Task: estimate the HSE06 result for GaN2PZr4 (P-6m2, #187).
Answer: average DOS within approximately ±0.2 eV of the Fermi level 0.249 states/eV per atom